With r²SCAN on r²SCAN+rVV10 geometries, we obtain for the reaction Si-C + CH3OH → Si-OCH3 + H-C of one molecule with one Si-C bond in hydrogenated amorphous silicon carbide (SiC:H) with 42% H (modelled as Si40C44H60) (at one 1.89 Å bond picked for a low product, with the attacked Si bonded to 4 C, and the leaving C to 1 H and 3 Si at angles of 84°, 113° and 116° to the bond) (remark: not checked against measurements; the glass is a bond-switching model) a reactant complex energy with respect to the isolated molecule and the empty glass of 0.39 eV.

With rev-vdW-DF2 on r²SCAN+rVV10 geometries, we obtain for the reaction Si-O + CH3OH → Si-OCH3 + H-O of one molecule with one Si-O bond in H-free amorphous silicon oxycarbide with 9 at.% C (Si₄₂C₁₀O₆₄ model) (one bond selected for low ETS, r = 1.67 Å, CN(attacked Si) = 4 O, CN(leaving O) = 2 Si, θ(Si–O–Si) = 133°) (remark: not checked against measurements; the glass is a bond-switching model; other bonds change too) a reactant complex energy with respect to the isolated molecule and the empty glass of -0.90 eV.

With PBE0-D3(BJ) on r²SCAN+rVV10 geometries, we obtain for the reaction Si-O + HBr → Si-Br + H-O of one molecule with one Si-O bond in BPSG dielectric containing three boron and two phosphorus atoms per 14 silicon atoms (represented by Si₂₈B₆P₄O₇₅) (attack at the Si of one SiO4 unit, 1.62 Å bond taken as typical, leaving O shared by 2 Si with a bridging angle of 142°) (remark: not checked against measurements; the glass is a bond-switching model) a reactant complex energy with respect to the isolated molecule and the empty glass of -0.53 eV.

Calculations on the reaction Si-O + NH3 → Si-NH2 + H-O of one molecule with one Si-O bond in amorphous SiO2 of low density (at one 1.63 Å bond picked for a low transition state, with the attacked Si bonded to 4 O, and the leaving O to 2 Si at an angle of 125° to the bond) with PBE0-D3(BJ) on r²SCAN+rVV10 geometries (remark: not checked against measurements; the glass is a bond-switching model) yield a reactant complex energy with respect to the isolated molecule and the empty glass of -0.85 eV.

With rev-vdW-DF2 on r²SCAN+rVV10 geometries, we obtain for the reaction Si-O + H2 → Si-H + H-O of one molecule with one Si-O bond in glassy ZrSiO₄ (single site picked for low TS energy, d(Si–O) = 1.59 Å, attacked Si coordination 4 O, leaving O coordination 1 Si + 1 Zr, ∠Si–O–Zr = 126°) (remark: not checked against measurements; a learned potential made the glass; the search is unsure in glasses with a metal) a reactant complex energy with respect to the isolated molecule and the empty glass of 0.18 eV.

With rev-vdW-DF2 on r²SCAN+rVV10 geometries, we obtain for the reaction Ge-S + NH3 → Ge-NH2 + H-S of one molecule with one Ge-S bond in glassy GeS₂ (one bond selected for low ETS, r = 2.15 Å, CN(attacked Ge) = 3 S, CN(leaving S) = 2 Ge, θ(Ge–S–Ge) = 105°) (remark: not checked against measurements; a learned potential made the glass) a reactant complex energy with respect to the isolated molecule and the empty glass of -1.73 eV.

With r²SCAN+rVV10, we obtain for the reaction Si-H + H2S → Si-SH + H2 of one molecule with one Si-H bond in a-Si:H (10% H, H₁₂Si₁₀₈ cell) (one bond, 1.49 Å, low-TS site, attacked Si: 1 H, 3 Si, leaving H: 1 Si) (remark: not checked against measurements; a learned potential made the glass; some cells of the glass have a lower form) a reactant complex energy with respect to the isolated molecule and the empty glass of -0.49 eV.

With r²SCAN+rVV10, we obtain for the reaction Ge-Ge + CH3OH → Ge-OCH3 + H-Ge of one molecule with one Ge-Ge bond in glassy GeSe (reaction at one typical bond 2.72 Å long, with 2 Se and 1 Ge around the attacked germanium and 2 Se and 2 Ge around the outgoing one, whose remaining bonds lie 114°, 115° and 127° from the reacting bond) (remark: not checked against measurements; a learned potential made the glass; includes a lasting rearrangement of the glass) a reactant complex energy with respect to the isolated molecule and the empty glass of 0.55 eV.

With rev-vdW-DF2 on r²SCAN+rVV10 geometries, we obtain for the reaction Si-O + H2 → Si-H + H-O of one molecule with one Si-O bond in glassy MgSiO₃ (at a representative 1.63 Å Si–O bond, with the attacked Si coordinated by 4 O, and the leaving O by 1 Si and 2 Mg at 117° and 125° to that bond) (remark: not checked against measurements; a learned potential made the glass; the search is unsure in glasses with a metal) a reactant complex energy with respect to the isolated molecule and the empty glass of 0.48 eV.

Calculations on the reaction P-O + HBr → P-Br + H-O of one molecule with one P-O bond in phosphorus-doped oxide (PSG) with 1 P per 8 Si (Si₃₂P₄O₇₄ cell) (P–O scission at a site chosen as representative, 1.54 Å bond, target P bound to 4 O, leaving-group O shared by 1 P and 1 Si with a bridging angle of 157°) with PBE0-D3(BJ) on r²SCAN+rVV10 geometries (remark: not checked against measurements; the glass is a bond-switching model) yield a reactant complex energy with respect to the isolated molecule and the empty glass of -0.43 eV.

With r²SCAN+rVV10, we obtain for the reaction W-O + HCl → W-Cl + H-O of one molecule with one W-O bond in glassy WO₃ (attack at the W of one WO4 unit, 1.81 Å bond taken as typical, leaving O shared by 2 W with a bridging angle of 124°) (remark: not checked against measurements; a learned potential made the glass; its cells are open ones, with large voids; the search is unsure in glasses with a metal) a reactant complex energy with respect to the isolated molecule and the empty glass of -0.53 eV.

With r²SCAN+rVV10, we obtain for the reaction Ta-O + HBr → Ta-Br + H-O of one molecule with one Ta-O bond in glassy Ta₂O₅ (attack at the Ta of one TaO5 unit, 1.93 Å bond taken as typical, leaving O shared by 2 Ta with a bridging angle of 135°) (remark: not checked against measurements; a learned potential made the glass; other bonds change too; the search is unsure in glasses with a metal; includes a lasting rearrangement of the glass) a reactant complex energy with respect to the isolated molecule and the empty glass of 2.67 eV.

Calculations on the reaction Te-O + H2O → Te-OH + H-O of one molecule with one Te-O bond in amorphous TeO2 (at one 2.02 Å bond picked as typical, with the attacked Te bonded to 4 O, and the leaving O to 2 Te at an angle of 119° to the bond) with r²SCAN+rVV10 (remark: not checked against measurements; a learned potential made the glass) yield a reactant complex energy with respect to the isolated molecule and the empty glass of 0.04 eV.

With rev-vdW-DF2 on r²SCAN+rVV10 geometries, we obtain for the reaction La-O + CH3OH → La-OCH3 + H-O of one molecule with one La-O bond in glassy LaAlO₃ (at one representative 2.64 Å La–O bond, attacked La coordinated by 7 O, leaving O by 2 Al and 1 La at 92° and 113° to that bond) (remark: not checked against measurements; a learned potential made the glass; other bonds change too; the search is unsure in glasses with a metal) a reactant complex energy with respect to the isolated molecule and the empty glass of 1.89 eV.

With r²SCAN on r²SCAN+rVV10 geometries, we obtain for the reaction La-O + CH3OH → La-OCH3 + H-O of one molecule with one La-O bond in amorphous La2Si2O7 (at one 2.74 Å bond picked as typical, with the attacked La bonded to 7 O, and the leaving O to 4 La at angles of 94°, 105° and 133° to the bond) (remark: not checked against measurements; a learned potential made the glass; other bonds change too; the search is unsure in glasses with a metal) a reactant complex energy with respect to the isolated molecule and the empty glass of 1.92 eV.

Calculations on the reaction Si-O + HCl → Si-Cl + H-O of one molecule with one Si-O bond in amorphous SiOCN with 11 at.% H (Si₄₀O₄₀N₁₈C₁₀H₁₄ model) (attack at the Si of one SiO4 unit, 1.6 Å bond taken as typical, leaving O shared by 2 Si with a bridging angle of 142°) with r²SCAN on r²SCAN+rVV10 geometries (remark: not checked against measurements; the glass is a bond-switching model) yield a reactant complex energy with respect to the isolated molecule and the empty glass of 0.06 eV.